formula & symmetry & case & method & substitution energy [eV] \\
\hline
zircon-type LuVO4 & I41/amd & Nb substituting for Lu, 1 in 6 & r²SCAN & 4.86 \\
cobalt silicide (Co₃Si) & P6₃/mmc & In substitutional on Co, 1 in 18 & r2SCAN+rVV10 & 2.04 \\
Mo5CrC6 & Imm2 & S substituting for C (next to 1 Cr and 5 Mo), 1 in 12 & GGA-PBEsol & -0.03 \\
titanium molybdenum germanide (TiMo₂Ge₆) & C222 & As substitutional on Ge (next to 5 Ge, 2 Mo and 3 Ti), 1 in 24 & HSE & 0.22 \\